Q: What does r2SCAN on r2SCAN+rVV10 geometries give for a C atom (bonded to H and 2 C; one of 5 alike) of intact adsorbed aniline on Si0.5Ge0.5(100)-(2×1), with one Cl on each dimer atom (coverage 0.82 per nm²) (remark: one random arrangement of the alloy)?
A: The C Bader charge (ground state) is 0.04 e, the atoms-in-molecules (AIM) charge on C with the core vacancy present and its charge counted is -1.22 e, the Bader electrons gained by the adsorbate upon core-hole creation (overestimates the charge transfer) is 0.13 and the spread of the C 1s initial-state shifts across like atoms (highest minus lowest) is 0.18 eV.

Q: What does r2SCAN on r2SCAN+rVV10 geometries give for a C atom (in CH3O; bonded to 3 H and O) of the adsorbed product of the step MeOH → OMe* + H* (MeOH dissociates at a bond to H) on Ru(0001) slab with an ordered (2×2) overlayer of O adatoms in threefold hcp positions (¼ monolayer) (adsorption density 0.99 nm⁻²) (remark: the product may have lower forms)?
A: The C Bader charge (ground state) is 0.49 e, the atoms-in-molecules (AIM) charge on C with the core vacancy present and its charge counted is -0.62 e and the Bader electrons gained by the adsorbate upon core-hole creation (overestimates the charge transfer) is 0.45.

Task: estimate the r2SCAN on r2SCAN+rVV10 geometries result for a C atom (in a molecule with no bond to the surface; bonded to H, 2 C and Ru; C-C 1.43 to 1.52 Å, C-Ru 2.16 Å; one of 4 alike) of intact adsorbed (benzene)(1,3-cyclohexadiene)ruthenium on hydroxylated α-Al₂O₃(0001) surface with 15.3 bridging OH groups per nm² (adsorption density 0.73 nm⁻²).
Answer: C Bader charge (ground state) -0.11 e, atoms-in-molecules (AIM) charge on C with the core vacancy present and its charge counted -1.13 e, Bader electrons gained by the adsorbate upon core-hole creation (overestimates the charge transfer) 0.05 and spread of the C 1s initial-state shifts across like atoms (highest minus lowest) 0.25 eV

Task: estimate the r2SCAN on r2SCAN+rVV10 geometries result for a C atom (bonded to 3 H and C) of intact adsorbed EtSH on uncovered (100) face of copper (adsorption density 0.99 nm⁻²).
Answer: C Bader charge (ground state) 0.07 e

Q: What does r2SCAN on r2SCAN+rVV10 geometries give for a C atom (bonded to H and 2 C, and to Ir of the surface; C-C 1.44 to 1.48 Å, C-surface Ir 2.16 Å) of intact adsorbed Ir(acac)3 on uncovered (111) face of iridium (adsorption density 0.63 nm⁻²)?
A: The C Bader charge (ground state) is -0.08 e, the atoms-in-molecules (AIM) charge on C with the core vacancy present and its charge counted is -1.12 e and the Bader electrons gained by the adsorbate upon core-hole creation (overestimates the charge transfer) is 0.87.

Task: estimate the r2SCAN on r2SCAN+rVV10 geometries result for a C atom (in C5H14OSbSeSi; bonded to 3 H and C) of the adsorbed product of the step O-Sb(OEt)2* + Se(SiMe3)2 → O-Sb(OEt)(Se(SiMe3))* + SiMe3(OEt) (earlier: Sb(OEt)3 binds at O-H and loses OEt as EtOH) on OH-terminated α-cristobalite SiO₂(101) bearing 4.9 single Si–OH groups per square nanometer (adsorption density 0.61 nm⁻²) (remark: the product may have lower forms; less sure, as electrons probably drifted into a level that the hole pulls down).
Answer: atoms-in-molecules (AIM) charge on C with the core vacancy present and its charge counted -1.12 e and Bader electrons gained by the adsorbate upon core-hole creation (overestimates the charge transfer) 0.06

Task: estimate the r2SCAN on r2SCAN+rVV10 geometries result for a C atom (in C3H9Si; bonded to 3 H and Si; one of 3 alike) of reacted SiMe3Cl (split into C3H10OSi (with OH from the slab, with no bond to the surface) and Cl (on Zn)) on hydroxylated wurtzite ZnO(10-10) bearing terminal OH, bridging OH and H₂O at 3.0, 3.0 and 3.0 per nm² respectively (adsorption density 0.75 nm⁻²) (remark: other products may be lower).
Answer: C Bader charge (ground state) -0.71 e, atoms-in-molecules (AIM) charge on C with the core vacancy present and its charge counted -1.41 e, Bader electrons gained by the adsorbate upon core-hole creation (overestimates the charge transfer) 0.09 and spread of the C 1s initial-state shifts across like atoms (highest minus lowest) 0.08 eV

Task: estimate the r2SCAN on r2SCAN+rVV10 geometries result for a C atom (in C4FeO4; bonded to O and Fe; one of 4 alike) of the adsorbed product of the step Fe(CO)5 → Fe(CO)4* + CO on monoclinic HfO₂(-111) hydroxylated to 2.3 bridged and 2.3 terminal OH groups/nm² (adsorption density 0.76 nm⁻²) (remark: the product may have lower forms).
Answer: C Bader charge (ground state) 0.86 e and spread of the C 1s initial-state shifts across like atoms (highest minus lowest) 0.38 eV

Q: What does r2SCAN on r2SCAN+rVV10 geometries give for a C atom (in C7H11HfN; bonded to 3 H and N; one of 2 alike) of the adsorbed product of the step O-H* + O-Hf(C5H5)(NMe2)2* → (O)2Hf(C5H5)(NMe2)* + HNMe2 (earlier: HfCp(NMe2)3 binds at O-H and loses NMe2 as HNMe2) on hydroxylated (0001) surface of hexagonal La₂O₃ with 10.0 OH groups per nm² (adsorption density 0.83 nm⁻²) (remark: one of several forms of this termination; the surface is metastable, as it has a lower form; the product may have lower forms; a little less sure, as it converged slowly)?
A: The atoms-in-molecules (AIM) charge on C with the core vacancy present and its charge counted is -0.77 e and the Bader electrons gained by the adsorbate upon core-hole creation (overestimates the charge transfer) is 0.15.

Q: What does r2SCAN give for Ti on Si's site next to interstitial F in 4H-SiC in P63mc (4H polytype, charge +1, on the Si site with 4 C at 1.88 to 1.89 Å)?
A: The avg. Bader charge (3 C sites, 3.6 Å from defect center) is -2.72 e and the Bader charge of one Si atom 5.0 Å from the defect center is 2.72 e.

Q: What does r2SCAN on r2SCAN+rVV10 geometries give for a C atom (in C5H5Mg; bonded to H and 2 C, and to Si of the surface; one of 2 alike) of reacted MgCp2 (split into C5H5Mg (on N and Si) and C5H5 (on Si)) on bare (0001) β-Si₃N₄ (adsorption density 0.67 nm⁻²) (remark: the surface is metastable, as it has a lower form; other products may be lower)?
A: The C Bader charge (ground state) is -0.61 e, the atoms-in-molecules (AIM) charge on C with the core vacancy present and its charge counted is -1.31 e, the Bader electrons gained by the adsorbate upon core-hole creation (overestimates the charge transfer) is 0.39 and the spread of the C 1s initial-state shifts across like atoms (highest minus lowest) is 0.30 eV.

Task: estimate the r2SCAN on r2SCAN+rVV10 geometries result for a C atom (in C6H5CoO; bonded to O and Co, and to Pd of the surface) of the adsorbed product of the step CoCp(CO)2 → Co(C5H5)(CO)* + CO* on uncovered (111) face of palladium (adsorption density 0.95 nm⁻²) (remark: may be in another magnetic state; the product may have lower forms).
Answer: C Bader charge (ground state) 0.85 e, atoms-in-molecules (AIM) charge on C with the core vacancy present and its charge counted 0.16 e and Bader electrons gained by the adsorbate upon core-hole creation (overestimates the charge transfer) 1.03

Q: What does r2SCAN on r2SCAN+rVV10 geometries give for a C atom (bonded to 2 H, N and C; C-N 1.47 Å, C-C 1.52 Å; one of 2 alike) of intact adsorbed SiH2(NEt2)2 on clean NiSi(010) (Pnma setting, b the shortest axis) (adsorption density 0.44 nm⁻²) (remark: the thin slab distorts; the surface is metastable, as it has a lower form)?
A: The C Bader charge (ground state) is 0.40 e.

Task: estimate the r2SCAN on r2SCAN+rVV10 geometries result for a C atom (in C2H5S; bonded to 2 H, C and S) of reacted EtSH (split into C2H5S (on Zr) and H (on O)) on clean (001) face of ZrO₂ in the monoclinic phase (adsorption density 0.93 nm⁻²) (remark: the surface is metastable, as it has a lower form; other products may be lower).
Answer: C Bader charge (ground state) 0.00 e, atoms-in-molecules (AIM) charge on C with the core vacancy present and its charge counted -1.04 e and Bader electrons gained by the adsorbate upon core-hole creation (overestimates the charge transfer) 0.22

Q: What does r2SCAN on r2SCAN+rVV10 geometries give for a C atom (in a molecule with no bond to the surface; bonded to 3 H and N; one of 6 alike) of intact adsorbed HfCp(NMe2)3 on Si(100)-(2×1) with one OH and one H coadsorbed on each dimer in a non-alternating arrangement along the row (adsorption density 0.85 nm⁻²) (remark: the surface is metastable, as it has a lower form)?
A: The C Bader charge (ground state) is 0.32 e, the atoms-in-molecules (AIM) charge on C with the core vacancy present and its charge counted is -0.74 e, the Bader electrons gained by the adsorbate upon core-hole creation (overestimates the charge transfer) is 0.08 and the spread of the C 1s initial-state shifts across like atoms (highest minus lowest) is 0.63 eV.